[HSE06] Ti7Nb3Ga3Sb3 (space group P-62m, #189), neutral Sb vacancy, 32-atom cell, from the pure elements (remark: doubtful: it includes the strain energy of another functional's geometry): formation energy E_f = 3.89 eV
[LDA] CdAl2SnO6 (space group P-3m1, #164), neutral O vacancy (next to 1 Al), 30-atom cell, from the pure elements: formation energy E_f = 1.91 eV
[PBEsol] La2Au3Cu (space group Pmm2, #25), neutral Cu vacancy, 24-atom cell, from the pure elements: formation energy E_f = 0.54 eV
[rVV10] MgRh4Ge6 (space group I-42m), neutral N interstitial, 33-atom cell, from the pure elements (remark: doubtful: it includes the strain energy of another functional's geometry): formation energy E_f = 1.77 eV
[PET-OMat-S (machine-learned potential)] ordered Mg0.5Cd0.5S0.5Se0.5 (space group P3m1, #156), neutral Cd vacancy (site 1 of 3), 48-atom cell, from the pure elements: formation energy E_f = 2.86 eV
[HSE06] CaV4O8 (space group P1, #1), neutral O vacancy (site 7 of 8), 26-atom cell, from the pure elements (remark: doubtful: it includes the strain energy of another functional's geometry): formation energy E_f = 3.73 eV
[PBEsol] MgNi4Al8 (space group C2/m, #12), neutral Ni on the Al site (14-fold site), 26-atom cell, from the pure elements: formation energy E_f = 0.09 eV
[r²SCAN] WMo2S5Te (space group P3m1, #156), neutral W on the Te site, 36-atom cell, from the pure elements (remark: doubtful: it includes the strain energy of another functional's geometry): formation energy E_f = 4.26 eV
[r²SCAN+SOC] YSc2InN (space group P4/mmm, #123), neutral Y on the Sc site, 30-atom cell, from the pure elements: formation energy E_f = 0.26 eV
[OFR2] MgYAgCu (space group F-43m, #216), neutral Ag vacancy, 32-atom cell, from the pure elements (remark: doubtful: it includes the strain energy of another functional's geometry): formation energy E_f = 0.73 eV
[MS0] Cd5Hg3Te8 (space group P-4), neutral Cd vacancy (site 1 of 4), 32-atom cell, from the pure elements (remark: doubtful: it includes the strain energy of another functional's geometry): formation energy E_f = 2.50 eV
[MACE-MPA-0 (machine-learned potential)] Fe4Co5Ni7 (space group P2/m, #10), neutral Fe vacancy (site 4 of 4), 32-atom cell, from the pure elements: formation energy E_f = 1.96 eV